When rutile GeO2 (P42/mnm) with Zr on 6.25% of the Ge sites (2.2×10²¹ cm⁻³) (periodic array of neutral dopants, at the undoped r2SCAN lattice, no spin-orbit coupling) is calculated with HSE06 on r2SCAN geometries (remark: not checked against measurements), the mean energy of the third-lowest Zr d level in the conduction band (above the valence band edge) is 6.93 eV, the bottom of the third-lowest Zr d level in the conduction band (above the valence band edge) is 6.89 eV, the top of the third-lowest Zr d level in the conduction band (above the valence band edge) is 6.99 eV, the filling of the third-lowest Zr d level in the conduction band is 0.0 % and the share on Zr of the third-lowest Zr d level in the conduction band is 70 %.